The reaction N-H* + SiHMe(OEt)2 → N-SiHMe(OEt)* + EtOH (first ligand exchange) on NH₂/NH-terminated β-Si₃N₄(0001) (6.0 and 6.0 nm⁻², respectively) (simulation box cross-sectional area: 1.50 nm2) was studied in r2SCAN+rVV10, where its ZPE(TS) − ZPE(adsorbed reactants) equals -0.06 eV, its ZPE correction to the TS energy (relative to separated reactants) equals -0.06 eV, its zero-point energy correction to the adsorption energy before reaction equals 0.00 eV and its reaction zero-point energy change ΔZPE (infinitely separated reactants to infinitely separated products) equals -0.02 eV.

The etch step (*O)2SiCl2 + Cl2(g) → (*O)SiCl3 + *OCl (Cl2 breaking the Si-O back bond; once the site has reacted with 1 HCl) on α-cristobalite SiO₂(101) surface with a coverage of 4.9 Cl/nm² (simulation box with 1.63 nm² in-plane area) was studied in r2SCAN+rVV10, where its change in zero-point energy from the adsorbed reactant to the transition state equals -0.01 eV, its zero-point energy correction to the TS energy with respect to the isolated reactants equals 0.00 eV, its ZPE correction to the reactant adsorption energy equals 0.02 eV and its vibrational zero-point correction to the product energy with respect to the infinitely separated reactants equals 0.02 eV.